Computed values

the gas-phase reaction Si(vinyl)F3 → SiF3 + vinyl was studied in a collision-limit estimate on r2SCAN-D4//PBE0-D3(BJ) (remark: not checked against measurements), where its common logarithm of an upper bound on the high-pressure-limit rate constant in s⁻¹ at 200 °C equals -27.1, its common logarithm of an upper bound on the high-pressure-limit rate constant in s⁻¹ at 300 °C equals -19.0 and its common logarithm of an upper bound on the high-pressure-limit rate constant in s⁻¹ at 400 °C equals -13.4. Within r2SCAN+rVV10, an orthorhombic (Pca2_1) Hf₀.₅Zr₀.₅O₂(001) ferroelectric capacitor with Ag(111) electrodes at zero bias (8-cation-plane slab with ordered cations, fcc Ag epitaxially strained to the slab, atomically abrupt contacts, no domain walls, zero of polarization at cubic fluorite) (remark: not checked against measurements) is found to have an out-of-plane polarization change ΔP_z from cubic fluorite to the film-center structure at zero field of 60.0 μC/cm², a dielectric displacement at the film centre of 60.6 μC/cm², a through-thickness strain in the middle of the film relative to bulk strained to the same in-plane lattice of -0.3 % and an average out-of-plane polar cation–anion displacement in the bulk of 0.29 angstrom. Within RPBE//r2SCAN+rVV10, the reaction C (second layer) + Si (top layer) → C (top layer) + Si (second layer) (direct exchange between the top two layers; the two bonded atoms swap places directly, with no adatom or vacancy to help) on chlorine-passivated silicon (001) surface with 2×1 periodicity (in-plane supercell area 2.36 nm²) (remark: not checked against measurements) is found to have a ΔE_rxn of 1.21 eV. the reaction MoO₂F₂(g) + Si₂H₆(g) → MoO₂(SiH₃)F(g) + SiH₃F(g) was studied in transition-state theory with Eckart tunneling on r2SCAN-D4//ωB97X-D3(BJ) (remark: not checked against measurements), where its log₁₀ of the second-order rate constant (cm³ molecule⁻¹ s⁻¹) in the infinite-pressure limit at 100 °C equals -31.8, its log₁₀ of the second-order rate constant (cm³ molecule⁻¹ s⁻¹) in the infinite-pressure limit at 200 °C equals -28.2, its log₁₀ of the second-order rate constant (cm³ molecule⁻¹ s⁻¹) in the infinite-pressure limit at 300 °C equals -25.7 and its log₁₀ of the second-order rate constant (cm³ molecule⁻¹ s⁻¹) in the infinite-pressure limit at 400 °C equals -24.0. Within DFT-PBEsol, gadolinium- and cerium-doped Pca2_1 HfO₂ with the two dopants on 6.25% and 3.12% of the cation sites respectively and 1.56% of the O sites vacant for charge compensation (at zero stress, single quasirandom Hf₂₉Gd₂CeO₆₃ supercell without domain walls, tensor axes: 1 long axis, 3 along P (P = 0 in fluorite)) (remark: not checked against measurements) is found to have a piezoelectric charge coefficient (d33) of -2.1 pm/V, a piezoelectric charge coefficient (d31) of -1.8 pm/V, a piezoelectric charge coefficient (d32) of -2.2 pm/V, a piezoelectric charge coefficient (d15) of -1.8 pm/V, a piezoelectric charge coefficient (d24) of 8.1 pm/V and an effective d33,f of a film clamped by its substrate, along c of -3.47 pm/V. An In atom (bonded to 5 O; 2.78 Å from the defect) at interstitial H (charge +1; as a hydroxyl; nearest metals Zn at 2.4 Å, Zn at 2.5 Å, In at 2.6 Å, In at 2.8 Å and Ga at 3.3 Å) in a-InGaZnO₄ obtained at a quenching rate of 3 K ps⁻¹ was studied in LAK on r2SCAN geometries (remark: such values missed their lab check, which had only other elements; a learned potential made the glass), where its ¹¹⁵In NQCC (C_Q) equals 310 MHz. A Zn atom (bonded to 5 O at 1.96 to 2.32 Å) in amorphous In-Zn oxide (In:Zn = 1:2) (defect-free, quenched sample 1) was studied in DFT-r2SCAN (remark: such values missed their lab check; a learned potential made the glass), where its ⁶⁷Zn quadrupole coupling C_Q (eQV_zz/h) equals -19.7 MHz and its η_Q equals 0.30. Within r2SCAN ΔSCF on r2SCAN+rVV10 geometries, a Ti atom (in Cl2Ti; bonded to 2 Cl, and to 3 O of the surface) of the adsorbed product of the step O-H* + O-TiCl3* → (O)2TiCl2* + HCl (earlier: TiCl4 binds at O-H and loses Cl as HCl) on hydroxyl-covered (0001) face of alpha-Al₂O₃ bearing 15.3 bridged OH groups per square nanometre (coverage = 0.73/nm2) (remark: not checked against measurements; the product may have lower forms; less sure, as electrons probably drifted into a level that the hole pulls down; less sure for a transition metal in a compound) is found to have a ΔBE(Ti 2p3/2) vs. gas-phase TiCl₄ (reference Ti bonded to 4 Cl) of -3.44 eV and a final-state relaxation contribution to the Ti 2p3/2 chemical shift from titanium bonded to 4 chlorine atoms in the free TiCl₄ molecule of -0.93 eV. Within r2SCAN-D4//ωB97X-D3(BJ), the gas-phase ion-pair formation e⁻ + In(allyl)Me2 → In(allyl)Me⁺ + CH3⁻ + e⁻ (remark: not checked against measurements) is found to have a thermodynamic threshold energy at 0 K of 8.48 eV. Within LDA on r2SCAN+rVV10 geometries, an m-Hf₀.₅Zr₀.₅O₂ (100) slab in vacuum (P21/c, 6 cation layers) (Hf planes alternating with Zr planes, H₂O coverage: 3 per 27 Å² cell on each face) (remark: the same calculation in r2SCAN+rVV10 missed its lab check) is found to have a surface energy σ (mean of both faces, relative to the crystal and free H2O at 0 K) of -0.95 J m⁻² and an E_ads per H₂O on the clean slab (negative if exothermic) of -1.638 eV. Within DFT-HSE06, substitutional vanadium (V on Mo) in free-standing 1L 2H-MoTe₂ (remark: a hybrid suits the metal reservoir poorly; a lower bound, as the guest's own compounds aren't counted; not checked against measurements) is found to have an E_f (q = 0, Mo-rich, μ_V = μ(bcc V)) of 0.02 eV and an E_f (q = 0, Te-rich, μ_V = μ(bcc V)) of -0.98 eV. Pt substitutional at the S site of freestanding single-layer 2H-MoS₂ was studied in rev-vdW-DF2, where its stable charge state at midgap Fermi level equals 0.00 e.